First-principles data

[LAK on r2SCAN+rVV10 geometries] Fe-doped 2H-MoS2 (P63/mmc) with 4.17% of Mo sites substituted (7.7×10²⁰ cm⁻³), layered bulk, q = 0 dopants in a periodic supercell, cell fixed at the host r2SCAN+rVV10 lattice, dopant site mm2, spin-orbit coupling not included (remark: not checked against measurements; another form is close in energy, and other methods may prefer it): mean energy of the minority-spin Fe d level in the conduction band (above the valence band edge) = 1.67 eV, bottom of the minority-spin Fe d level in the conduction band (above the valence band edge) = 1.55 eV, top of the minority-spin Fe d level in the conduction band (above the valence band edge) = 1.81 eV, filling of the minority-spin Fe d level in the conduction band = 0.0 %, share on Fe of the minority-spin Fe d level in the conduction band = 53 %